rev-vdW-DF2 run on SiH2Cl2/acac-covered CoSi2(111) (Si-terminated, 3.4 acac/nm²), 1.49 nm² cell, acac: acetylacetonate (remark: the surface itself rearranges; the layer rearranges into a lower form than its reference; an adsorbed state may be short-lived; the layer has a lower arrangement that the search missed) finished: longest Cl-Si bond length in the adsorbate = 2.06 Å, length of the Si–H bond in the adsorbed state = 1.48 Å
rev-vdW-DF2 run on SiCl4 adsorbed on the I-precovered (5.6 nm⁻²), Si-terminated (112) surface of tetragonal MoSi2, in-plane cell area 1.24 nm² (remark: the surface itself rearranges) finished: longest Cl-Si bond length in the adsorbate = 2.04 Å
rev-vdW-DF2 run on SiHCl3 on Ni/Si-terminated NiSi(111) with 1.7 preadsorbed CH2CHCH2 per nm², in-plane cell area 1.16 nm² finished: longest Cl-Si bond length in the adsorbate = 2.05 Å, length of the Si–H bond in the adsorbed state = 1.48 Å